Simulation summary

With r2SCAN+rVV10, we obtain for V2Pd3S8 (P-3m1, #164) an energy of exfoliation of 25.7 meV Å⁻², an E_exf of 90 meV atom⁻¹, a monolayer ionization energy of 7.15 eV and an electron affinity (EA) of a single layer of 5.16 eV. With r2SCAN, we obtain for the (110) surface of Ca2Pd2In (C2/c) (ending in Pd over Ca and, on the other side, ending in 2 Ca over Pd) an average surface energy of 0.98 J/m^2 and a half the trace of the mean surface stress tensor (tensile positive) of 0.6 N/m. Calculations on a (010)-oriented dialuminium titanium pentaoxide surface (Cmc2_1, #36) (O-terminated, with O and Ti beneath, from the bulk band edges) with r2SCAN yield an electron affinity of 4.89 eV. With r2SCAN, we obtain for the (10-1) surface of CuCo(PO4)2 (P21/m) (ending in 3 O over Co) an isotropic part of the surface stress tensor (positive for tension) of 0.3 N/m. With r2SCAN, we obtain for the (001) surface of Ag2CuAsS4 (I-4) (ending in Cu (out of AgCu) over 2 S, from the bulk band edges) an ionization energy of 5.37 eV. Calculations on interstitial O in PbTi3O7 (P21/m) (in the growth that favours it most) with r2SCAN with HSE06 band edges (remark: further charges may be stable) yield a defect formation energy at mid-gap of 1.91 eV. With r2SCAN with HSE06 band edges, we obtain for a Hf-site vacancy (VHf) in rutile hafnium(IV) oxide (in the growth that favours it most) (remark: further charges may be stable) a defect formation energy at mid-gap of 1.95 eV. With r2SCAN+rVV10, we obtain for a (11-1)-oriented GaY5S9 surface (P-1, #2) (Y5S9-terminated, with 2 Ga beneath) an E_SS − E_V (filled surface states) of 0.41 eV and an isotropic part of the surface stress tensor (positive for tension) of 0.6 N/m.